{"formula": "tetragonal LaNi2In2", "sg": "P4/nmm", "case": "(100) surface plane, without spin polarization", "xc": "r2SCAN meta-GGA", "work function Φ [eV]": 3.95}
{"formula": "trigonal Hf6C", "sg": "P-31m", "case": "(0001) surface plane", "xc": "r2SCAN meta-GGA", "work function Φ [eV]": 4.44}